Computed values

- gaseous NbF4(OiPr)⁺, doublet, cation of: tetrafluoro(isopropoxo)niobium: ωB97X-D3(BJ) (remark: the ion is at best metastable) largest ∠F–Nb–O 173 °